DFT results

orthorhombic HfZr2Sb3 in Cmcm by r²SCAN → mean Bader basin volume V_Bader of Hf 18.5 Å3, mean Bader basin volume V_Bader of Zr 16.5 Å3, mean Bader basin volume V_Bader of Sb 29.7 Å3
orthorhombic CuSe3Br in Pmna by r²SCAN → magnitude of the Br quadrupole coupling constant 149 MHz, max. NQR freq. (Br) 74.7 MHz